First-principles data

Within ωB97X-D3(BJ), the reactant complex of the gas-phase protolysis RhCl3 + HCOOH → Rh(HCOO)Cl2 + HCl (singlet) is found to have a d(Rh–Cl) for the bond broken by the reaction of 2.21 Å, a Mayer bond order of the Rh–Cl bond broken in the reaction of 0.96, a d(H–O) for the bond broken by the reaction of 0.99 Å, a Mayer bond order of the H–O bond broken in the reaction of 0.87, a Rh–O separation for the bond created by the reaction of 2.11 Å and a bond order (Mayer) of the Rh–O bond formed on going from reactants to products of 0.32. Within ωB97X-D3(BJ), the gas-phase ligand exchange RhF6 + SiH2Cl2 → RhClF5 + SiH2ClF is found to have a length of the newly formed Rh–Cl bond in the first product of 2.37 Å, a Mayer bond order between the newly bonded Rh and Cl atoms in the first product of 0.64, a q_Hirshfeld(Rh) in product 1 of 0.86 e, a Si–F internuclear separation for the new bond in the second-listed product of 1.59 Å, a Mayer bond order of the second product's new silicon–fluorine bond of 1.11 and a Hirshfeld charge on Si in the second product of 0.44 e. Within ωB97X-D3(BJ), the gas-phase protolysis Rh(C2H4)2Cp + HCl → Rh(C2H4)2Cl + CpH is found to have a length of the newly formed Rh–Cl bond in the first product of 2.27 Å, a Mayer bond order between the newly bonded Rh and Cl atoms in the first product of 0.83, a q_Hirshfeld(Rh) in product 1 of 0.38 e, a H–C internuclear separation for the new bond in the second-listed product of 1.11 Å and a Mayer bond order of the second product's new hydrogen–carbon bond of 0.92. Within ωB97X-D3(BJ), the gas-phase adduct of RhCl(CO)2 with SiH2Cl2 preceding the silylation step that forms Rh(SiHCl2)(CO)2 and HCl (singlet) is found to have a d(Rh–Cl) for the bond broken by the reaction of 2.30 Å, a Mayer bond order of the Rh–Cl bond broken in the reaction of 0.79, a d(H–Si) for the bond broken by the reaction of 1.86 Å, a Mayer bond order of the H–Si bond broken in the reaction of 0.32, a Rh–Si separation for the bond created by the reaction of 2.31 Å and a bond order (Mayer) of the Rh–Si bond formed on going from reactants to products of 0.81. the gas-phase Cl/N(CH3)2 exchange between RhCl(CO)2 and Al(N(CH3)2)3 yielding Rh(N(CH3)2)(CO)2 and Al(N(CH3)2)2Cl was studied in ωB97X-D3(BJ), where its R_Rh–Cl (reacting bond in reactant 1) equals 2.24 Å, its Mayer bond order of the reacting Rh-Cl bond in the first reactant equals 0.84, its Hirshfeld charge q_Rh in reactant 1 equals 0.27 e, its Al–N interatomic distance for the bond undergoing reaction in the second reactant equals 1.78 Å, its Al–N Mayer bond order in the second reactant (reacting bond) equals 1.11 and its Hirshfeld charge on Al in the second reactant equals 0.58 e. Within ωB97X-D3(BJ), gaseous RhCl(OH)⁻ (triplet, anion of: chloro(hydroxo)rhodium) is found to have a Rh–Cl separation of 2.321 Å, a Rh–O separation of 1.982 Å and an angle between the Rh–Cl and Rh–O bonds of 176 °. the gas-phase ligand exchange RhH(CO)4 + AlCl3 → RhCl(CO)4 + AlHCl2 was studied in ωB97X-D3(BJ), where its length of the newly formed Rh–Cl bond in the first product equals 2.36 Å, its Mayer bond order between the newly bonded Rh and Cl atoms in the first product equals 0.90, its q_Hirshfeld(Rh) in product 1 equals 0.23 e, its Al–H internuclear separation for the new bond in the second-listed product equals 1.56 Å, its Mayer bond order of the second product's new aluminum–hydrogen bond equals 0.96 and its Hirshfeld charge on Al in the second product equals 0.54 e. gaseous RhCl(CO)⁺ (doublet, cation of: carbonylchlororhodium) was studied in ωB97X-D3(BJ), where its Rh–Cl separation equals 2.172 Å, its Rh–C separation equals 1.886 Å and its angle between the Rh–C and Rh–Cl bonds equals 89 °. gaseous RhClBr2⁻ (quartet, anion of: dibromochlororhodium) was studied in ωB97X-D3(BJ) (remark: a ground state's spin is unsure), where its Rh–Cl separation equals 2.335 Å, its r(Rh-Br) (center to ligand) equals 2.468 Å, its Br-Rh-Br bond angle equals 119 ° and its angle between the Rh–Br and Rh–Cl bonds equals 120 °. the abstraction RhCl(CO)2(g) + SiH3(g) → Rh(CO)2(g) + SiH3Cl(g) was studied in ωB97X-D3(BJ), where its R_Rh–Cl (reacting bond in reactant 1) equals 2.24 Å, its Mayer bond order of the reacting Rh-Cl bond in the first reactant equals 0.84 and its Hirshfeld charge q_Rh in reactant 1 equals 0.27 e. Within ωB97X-D3(BJ), a reaction intermediate of RhCl(CO)2 + SiH(CH3)3 → RhH(CO)2 + SiCl(CH3)3 (ligand exchange, gas phase) (singlet, whose only reacting bonds are the old Rh-Cl and the new Rh-H) is found to have a d(Rh–Cl) for the bond broken by the reaction of 2.34 Å, a Mayer bond order of the Rh–Cl bond broken in the reaction of 0.91, a d(Si–H) for the bond broken by the reaction of 2.10 Å, a Mayer bond order of the Si–H bond broken in the reaction of 0.16, a Rh–H separation for the bond created by the reaction of 1.57 Å and a bond order (Mayer) of the Rh–H bond formed on going from reactants to products of 0.77. Within ωB97X-D3(BJ), gaseous RhCl(OH) (name: chloro(hydroxo)rhodium) is found to have a Rh–Cl separation of 2.211 Å, a Rh–O separation of 1.867 Å and an angle between the Rh–Cl and Rh–O bonds of 176 °.